Calculated properties

Crystal, Symmetry, Case, Method, Result
Co1 Mo1 Ni1, P3m1, "(11-20)-oriented surface, 5.2 Å film", PBEsol+DMFT, largest lasting moment of a d shell in the paramagnet 0.748 μB; largest instantaneous moment of a d shell 1.830 μB; mass enhancement of the quasiparticles 1.819
Al5 Co1 Cu2 Ru1, Imm2, "(010)-oriented surface, 18.5 Å film", DFT (PBEsol), mean distance to the nearest neighbour 2.436 Å; distance between the film's outermost nuclei 16.89 Å; shortest distance between two atoms 2.373 Å
P7 Ru12 Sc2, P-6, "chlorine on the phosphorus site (7-fold site), 1 in 14", r2SCAN+D3(BJ), substitution energy 3.86 eV
Ir1 Ni5, Amm2, "(010)-oriented surface, 5.1 Å film", HSE06 hybrid DFT, density of states within about 0.2 eV of the Fermi level 0.246 states/eV per atom; spin polarisation near the Fermi level 11.24 %; largest spin moment on one atom 1.244 μB